Q: What does DFT-r2SCAN give for the (011) surface of orthorhombic V₃BO (Cmcm, no. 63)?
A: The surface energy per unit area is 2.69 J/m^2.

Q: What does DFT-r2SCAN give for monoclinic InGe₃N₅ (Pc, no. 7)?
A: The total magnetic moment per atom is 0.00 μB per atom.

Task: estimate the r2SCAN+rVV10 result for tetragonal SnFe₄Se₃S₂ (P4/nmm, no. 129).
Answer: site magnetic moment (max.) 3.06 μB, saturation magnetisation μ_0M_s 0.00 T and Fermi-level spin polarization magnitude 0.00 %

Q: What does r2SCAN+U give for LiNiRhO4 (Imma)?
A: The site magnetic moment (max.) is 1.24 μB, the saturation magnetisation μ_0M_s is 0.00 T and the Fermi-level spin polarization magnitude is 100 %.

Q: What does r2SCAN+U give for tetragonal Fe₂GeO₅ (I4₁/amd, no. 141)?
A: The density ρ is 4.54 g/cm³ and the energy relative to competing phases is 77 meV atom⁻¹.

Q: What does r2SCAN+rVV10 give for ScSbS3 (Pnma)?
A: The computed minimum direct energy gap is 1.71 eV.

Q: What does DFT-r2SCAN give for LaAlSi2 (P-6m2)?
A: The density ρ is 3.98 g/cm³, the energy relative to competing phases is 132 meV atom⁻¹, the cohesive energy is 4.65 eV/atom and the electronic DOS g(E_F) is 0.46 per eV per atom.

Q: What does DFT-r2SCAN give for rhombohedral NbAlMg₂O₆ (R3, no. 146)?
A: The computed E_gap is 4.17 eV.

Task: estimate the DFT-r2SCAN result for MoB2O6 (P1).
Answer: K_0 34 GPa

Task: estimate the r2SCAN+rVV10 result for orthorhombic Bi₄Pd₃Rh₂ (Pmm2, no. 25).
Answer: density ρ 12.30 g/cm³, energy relative to competing phases 10 meV atom⁻¹, cohesive energy 4.15 eV/atom and electronic DOS g(E_F) 0.52 per eV per atom

Q: What does AFQMC on cohesion (against r2SCAN) give for monoclinic NbZrO₃N (P2₁, no. 4)?
A: The auxiliary-field quantum Monte Carlo correction to the cohesive energy is 0.15 eV/atom.

Q: What does r2SCAN+U give for Na4Cu2Co2O5 (P42/mnm)?
A: The density ρ is 3.97 g/cm³ and the energy relative to competing phases is 222 meV atom⁻¹.